At the r²SCAN molecular dynamics level, one impact of a neutral 50 eV Ar atom on Si(100)-(2×1), with one H on each dimer atom (incident at 55° from the normal, on a line that passes 1.74 Å from H 1.4 Å above the top and 0.54 Å from H 1.4 Å above the top, slab at 0 K, depths below the host's highest atom, negative above it) (remark: one trajectory, not a mean) shows a distance of the incident particle from the nearest target atom 0.8 fs into the simulation of 3.00 angstrom, a distance of the incident particle from the nearest target atom 5 fs into the simulation of 2.51 angstrom, a distance of the incident particle from the nearest target atom 9.2 fs into the simulation of 2.12 angstrom, a distance of the incident particle from the nearest target atom 13.4 fs into the simulation of 1.93 angstrom, a distance of the incident particle from the nearest target atom 17.6 fs into the simulation of 2.00 angstrom and a distance of the incident particle from the nearest target atom 21.9 fs into the simulation of 2.38 angstrom.
At the r²SCAN molecular dynamics level, one impact of a neutral 25 eV Ar atom on β-Si3N4(0001) with 6.0 NH2 and 6.0 NH per nm², after adding 2.7 HCl per nm² (incident along the normal, aimed at a point 0.1 Å from the highest Si atom, on a line that passes 1.66 Å from H 4.3 Å above the top and 1.73 Å from N 3.3 Å above the top, slab at 0 K, depths below the host's highest atom, negative above it) (remark: one trajectory, not a mean) shows a distance of the incident particle from the nearest target atom 37.7 fs into the simulation of 2.26 angstrom, a distance of the incident particle from the nearest target atom 44.3 fs into the simulation of 1.85 angstrom, a distance of the incident particle from the nearest target atom 54.4 fs into the simulation of 1.78 angstrom, a distance of the incident particle from the nearest target atom 71.3 fs into the simulation of 2.33 angstrom, a distance of the incident particle from the nearest target atom 137.3 fs into the simulation of 2.48 angstrom and a distance of the incident particle from the nearest target atom 242 fs into the simulation of 2.35 angstrom.
At the r²SCAN molecular dynamics level, one impact of a neutral 15 eV Ar atom on clean Ge(100)-p(2×2) with buckled dimers (normal incidence, aimed 0.1 Å from the topmost Ge atom, impact parameters 0.10 Å to top-layer Ge and 1.87 Å to Ge lying 1.6 Å below the top, slab temperature 0 K, depth measured from the topmost host atom (negative above it)) (remark: one trajectory, not a mean) shows a distance of the incident particle from the nearest target atom 76.1 fs into the simulation of 3.81 angstrom.
At the r²SCAN molecular dynamics level, one impact of a neutral 50 eV Ar atom on substrate-free graphene (normal impact, aim point at in-plane distances of 0.76 and 0.86 Å from two outermost-layer C atoms, sample at 0 K, depths referenced to the topmost host atom, negative outward) (remark: one trajectory, not a mean) shows a distance of the incident particle from the nearest target atom 29.4 fs into the simulation of 1.94 angstrom, a distance of the incident particle from the nearest target atom 43.2 fs into the simulation of 2.28 angstrom, a distance of the incident particle from the nearest target atom 73.1 fs into the simulation of 2.44 angstrom, a distance of the incident particle from the nearest target atom 101.5 fs into the simulation of 1.70 angstrom, a distance of the incident particle from the nearest target atom 133.1 fs into the simulation of 3.12 angstrom and a distance of the incident particle from the nearest target atom 153.3 fs into the simulation of 3.75 angstrom.
According to r²SCAN molecular dynamics, one impact of a neutral 25 eV Cl atom on freestanding monolayer h-BN (normal incidence, on a line 0.71 Å from B and 0.73 Å from N, both at the top, slab at 0 K, depth measured down from the highest host atom, negative above it) (remark: one trajectory, not a mean) has a distance of the incident particle from the nearest target atom 52.8 fs into the simulation of 2.04 angstrom, a distance of the incident particle from the nearest target atom 93.8 fs into the simulation of 2.24 angstrom, a distance of the incident particle from the nearest target atom 129.8 fs into the simulation of 2.12 angstrom, a distance of the incident particle from the nearest target atom 161 fs into the simulation of 2.73 angstrom, a distance of the incident particle from the nearest target atom 241.3 fs into the simulation of 3.25 angstrom and a distance of the incident particle from the nearest target atom 283.2 fs into the simulation of 3.46 angstrom.
At the r²SCAN molecular dynamics level, one impact of a neutral 25 eV Kr atom on bare TiN(100) (incident along the normal, aimed at a point 0.1 Å from the highest Ti atom, on a line that passes 0.10 Å from Ti 0.2 Å below the top and 0.10 Å from N 2.2 Å below the top, slab at 0 K, depths below the host's highest atom, negative above it) (remark: one trajectory, not a mean) shows a distance of the incident particle from the nearest target atom 77.2 fs into the simulation of 2.57 angstrom, a distance of the incident particle from the nearest target atom 110.7 fs into the simulation of 2.33 angstrom, a distance of the incident particle from the nearest target atom 131.1 fs into the simulation of 2.55 angstrom, a distance of the incident particle from the nearest target atom 148 fs into the simulation of 3.07 angstrom, a distance of the incident particle from the nearest target atom 185.3 fs into the simulation of 4.10 angstrom and a distance of the incident particle from the nearest target atom 202.2 fs into the simulation of 4.66 angstrom.
According to r²SCAN molecular dynamics, one impact of a neutral 25 eV Xe atom on uncovered (-111) face of HfO2 in the monoclinic phase (along the surface normal, aiming point 0.1 Å from the uppermost Hf atom, trajectory missing O at the top by 1.69 Å and Hf 0.9 Å below the top by 0.10 Å, 0 K slab, depth d > 0 below the host's highest atom, d < 0 above it) (remark: one trajectory, not a mean) has a distance of the incident particle from the nearest target atom 1.3 fs into the simulation of 4.22 angstrom, a distance of the incident particle from the nearest target atom 11.6 fs into the simulation of 3.66 angstrom, a distance of the incident particle from the nearest target atom 22.3 fs into the simulation of 3.11 angstrom, a distance of the incident particle from the nearest target atom 33 fs into the simulation of 2.63 angstrom, a distance of the incident particle from the nearest target atom 43.8 fs into the simulation of 2.24 angstrom and a distance of the incident particle from the nearest target atom 55.7 fs into the simulation of 1.89 angstrom.
According to r²SCAN molecular dynamics, one impact of a neutral 25 eV Ar atom on bare amorphous Al2O3 (incident along the normal, on a line that passes 0.83 Å from O 1.5 Å below the top and 1.21 Å from Al 1.9 Å below the top, slab at 0 K, depths below the host's highest atom, negative above it) (remark: one trajectory, not a mean; a learned potential made the glass) has a distance of the incident particle from the nearest target atom 1.2 fs into the simulation of 3.33 angstrom, a distance of the incident particle from the nearest target atom 7.1 fs into the simulation of 2.71 angstrom, a distance of the incident particle from the nearest target atom 13.1 fs into the simulation of 2.13 angstrom, a distance of the incident particle from the nearest target atom 19.7 fs into the simulation of 1.75 angstrom, a distance of the incident particle from the nearest target atom 21.2 fs into the simulation of 1.74 angstrom and a distance of the incident particle from the nearest target atom 30.4 fs into the simulation of 1.80 angstrom.
At the r²SCAN molecular dynamics level, one impact of a neutral 50 eV Ar atom on α-cristobalite SiO2(101) with 4.9 single silanols per nm², after adding 2.5 HCl per nm² (incident along the normal, on a line that passes 1.64 Å from O 0.3 Å below the top and 1.97 Å from H at the top, slab at 0 K, depths below the host's highest atom, negative above it) (remark: one trajectory, not a mean) shows a distance of the incident particle from the nearest target atom 437.8 fs into the simulation of 2.66 angstrom.
At the r²SCAN molecular dynamics level, one impact of a neutral 25 eV Ne atom on bare Cu(111) (incident along the normal, on a line that passes 0.71 Å from Cu at the top and 1.90 Å from Cu at the top, slab at 0 K, depths below the host's highest atom, negative above it) (remark: the pseudopotentials make the closest collision's repulsion too low; one trajectory, not a mean) shows a distance of the incident particle from the nearest target atom 0.8 fs into the simulation of 3.50 angstrom, a distance of the incident particle from the nearest target atom 5 fs into the simulation of 2.86 angstrom, a distance of the incident particle from the nearest target atom 9.3 fs into the simulation of 2.24 angstrom, a distance of the incident particle from the nearest target atom 13.6 fs into the simulation of 1.64 angstrom, a distance of the incident particle from the nearest target atom 18.7 fs into the simulation of 1.23 angstrom and a distance of the incident particle from the nearest target atom 19.9 fs into the simulation of 1.24 angstrom.
According to r²SCAN molecular dynamics, one impact of a neutral 25 eV Kr atom on bare (110) face of Mo (incidence: normal, impact parameters: 0.87 Å (first-layer Mo) and 0.84 Å (Mo, 2.1 Å deep), slab temperature: 0 K, depth origin: topmost host atom, positive downward) (remark: one trajectory, not a mean) has a distance of the incident particle from the nearest target atom 1.3 fs into the simulation of 4.34 angstrom, a distance of the incident particle from the nearest target atom 9.8 fs into the simulation of 3.71 angstrom, a distance of the incident particle from the nearest target atom 18.4 fs into the simulation of 3.08 angstrom, a distance of the incident particle from the nearest target atom 27 fs into the simulation of 2.46 angstrom, a distance of the incident particle from the nearest target atom 36.1 fs into the simulation of 1.91 angstrom and a distance of the incident particle from the nearest target atom 43 fs into the simulation of 1.76 angstrom.
According to r²SCAN molecular dynamics, one impact of a neutral 25 eV He atom on bare (100) face of W (normal impact, aim point at in-plane distances of 1.18 and 1.79 Å from two outermost-layer W atoms, sample at 0 K, depths referenced to the topmost host atom, negative outward) (remark: one trajectory, not a mean) has a distance of the incident particle from the nearest target atom 0.4 fs into the simulation of 3.48 angstrom, a distance of the incident particle from the nearest target atom 2.3 fs into the simulation of 2.88 angstrom, a distance of the incident particle from the nearest target atom 4.1 fs into the simulation of 2.30 angstrom, a distance of the incident particle from the nearest target atom 6 fs into the simulation of 1.77 angstrom, a distance of the incident particle from the nearest target atom 8 fs into the simulation of 1.37 angstrom and a distance of the incident particle from the nearest target atom 10.3 fs into the simulation of 1.36 angstrom.